Computed values

According to r2SCAN + SOC, Sr2CaBN3 (P4/mmm) has a undoped Seebeck coefficient (a, 600 K) of -32 μV/K, a undoped Seebeck coefficient (a, 900 K) of 0 μV/K and a undoped Seebeck coefficient (c, 600 K) of -1117 μV/K.
At the r2SCAN + SOC level, Bi2Ge2S5 (P-3m1) (remark: The undoped crystal's own electrons and holes change the coefficient by 10 μV/K or more up to 10¹⁹ per cm³ at 600 K and up to 10²⁰ at 900 K, and the second set's often at heavier doping and lower temperature too. Those values hang on the gap, and on giving electrons and holes the same relaxation time. r2SCAN usually makes a gap too narrow. HSE06 gives these bands a gap of 0.62 eV) shows a undoped Seebeck coefficient (a, 300 K) of -138 μV/K, a undoped Seebeck coefficient (a, 600 K) of -26 μV/K and a undoped Seebeck coefficient (a, 900 K) of -16 μV/K.
According to r2SCAN + SOC, Ba6TeSe3S2 (C2/m) has a undoped Seebeck coefficient (best conducting, 900 K) of -260 μV/K.
According to r2SCAN + SOC, ScInS3 (P21/m) has a undoped Seebeck coefficient (best conducting, 900 K) of -705 μV/K, a undoped Seebeck coefficient (second, 900 K) of -282 μV/K and a undoped Seebeck coefficient (third, 900 K) of 737 μV/K.